Computed values

Compound	Symmetry	Case	Method	Remark	Result
B4C	Cm	interstitial Cl	DD-RSH-CAM	this charge state isn't settled	Cl–B nearest-neighbour bond length for charge +1 1.64 Å; Cl–B nearest-neighbour bond length for charge -2 1.71 Å; Cl–B nearest-neighbour bond length for charge -3 1.67 Å
adsorbate-free Co(0001)	-	O atom (bonded to C; one of 3 alike) of intact adsorbed Mo(CO)6, surface coverage 1.19 nm⁻²	RPBE ΔSCF on r2SCAN+rVV10 geometries	not checked against measurements; at best metastable, as a reacted form is lower; a charge-transfer final state, so the main line may lie higher	O 1s binding energy plus the adsorbate-free surface's work function, minus the 1s binding energy of O bonded to C in gaseous hexacarbonylmolybdenum -2.42 eV
hydroxylated β-Ga2O3(010) slab carrying 5.8 bridging and 5.8 terminal OH groups per square nanometer	-	band of the O-H stretch of hydrogen-bonded OH bonded to two Ga (the 4th highest in wavenumber of 4 such; 2 modes per cell), slab model with a cell area of 1.4 nm²	r2SCAN+rVV10	not checked against measurements; noisy force constants	infrared intensity I_⊥ (per cell, field perpendicular to the surface plane) 200 km/mol
amorphous InGaZnO4 of low density (4.75 g/cm³)	-	Ga atom (neighbours O at 1.83, 1.85, 1.85 and 1.85 Å; nearest metal Zn at 2.89 Å), defect-free, quenched sample 2	r2SCAN ΔSCF	not checked against measurements; a learned potential made the glass	Ga 2p chemical shift in binding energy, referenced to the average of all Ga sites in the defect-free film -0.14 eV
monoclinic P21/c HfO2 with 3.12% cation-site Sr doping and 1.56% of O sites vacant for charge compensation	-	polar-phase (111) in-plane lattice, ε_∥ = 0%, this phase in its lowest-energy epitaxial orientation, single quasirandom Hf31SrO63 supercell	DFT-LDA	not checked against measurements; the monoclinic phase is strongly distorted	short lattice constant of the pseudocubic cell 5.021 Å; intermediate pseudocubic lattice parameter 5.120 Å; length of the longest pseudocubic cell edge 5.341 Å
adsorbed MoO(HCl)(NH)Cl2 on β-phase Mo2N(001) with a mixed Mo–N termination	-	-	r2SCAN+rVV10//rev-vdW-DF2	the same calculation in rev-vdW-DF2 missed its lab check; some starts fell apart, so it may be short-lived	energy of formation from Mo(s), HCl(g), NH3(g), H2O(g) and H2(g) -6.00 eV
Re2Al	I4/mmm, No. 139	exchange of a host Re atom with a neighboring Re vacancy, d = 3.24 Å, Δ(x, y, z) = (0, 0, 0.34) in fractional coordinates	LAK + a wind-force scattering model	the same calculation in r2SCAN missed its lab check; its sign is often wrong in transition metals	wind effective valence times resistivity, K, with the current parallel to the atomic jump (negative sign for a wind force along the electron flow) -734 micro-ohm cm
gas-phase reaction AsH2(tBu) → AsH + isobutane	-	-	CCSD(T)//PBE0-D3(BJ)	not checked against measurements	reaction enthalpy change, ΔH_rxn (298 K) 126.6 kJ mol⁻¹
amorphous 4:2:3 indium-gallium-zinc oxide	-	O atom (bonded to 1 In, 2 Ga and 1 Zn; 2.92 Å from the defect) at an O vacancy holding two H (charge 0; as two H on metals; the missing O was bonded to 3 In; nearest metals In at 2.0 Å, In at 2.2 Å, In at 2.3 Å, Ga at 3.0 Å and Zn at 3.1 Å)	r2SCAN meta-GGA	such values missed their lab check; a learned potential made the glass	NQCC C_Q for ¹⁷O 2.02 MHz; quadrupole asymmetry parameter η 0.80
scission of surface-bound CH3C(CH2)N into surface-bound CH3CN and CH2 on the Ni/Si termination of NiSi(111)	-	-	rev-vdW-DF2	the surface itself rearranges	length of the breaking C-C bond at the TS 2.18 Å; TS imaginary mode frequency with a frozen slab (absolute value) 264 cm-1; net adsorbate charge at the transition state from Bader analysis -2.70 e; ΔZPE‡ (forward) -0.11 eV
Cu	Fm-3m, No. 225	isotropic in-plane tensile strain, (110) orientation, out-of-plane lattice spacing optimized	r2SCAN meta-GGA	past the first instability in r2SCAN	stiffness of the softest long-wavelength acoustic mode at 8% biaxial strain -1.9 GPa; stiffness of the softest long-wavelength acoustic mode at 10% biaxial strain -6.4 GPa; stiffness of the softest long-wavelength acoustic mode at 16% biaxial strain -15.6 GPa
bare (10-10) face of GaN	-	surface N atom (bonded to 3 Ga, and to C of the adsorbate; 0.1 Å above the adsorbate-free surface's top heavy atom) beside reacted InMe3 (split into CH3In (on Ga and N), CH3 (on N) and CH3 (on Ga)), surface coverage 1.01 nm⁻²	r2SCAN on r2SCAN+rVV10 geometries	other products may be lower	ground-state q_Bader(N) -1.40 e; Bader charge of N with the core hole (hole charge included) -1.25 e